Computed values

## NiCu3Al [R3m]
DFT-PBEsol results
lowest zone-center optical phonon frequency (negative if imaginary): 79.74 cm-1

## RhAl3 [P63/mmc]
DFT-PBEsol results
lowest zone-center optical phonon frequency (negative if imaginary): 87.14 cm-1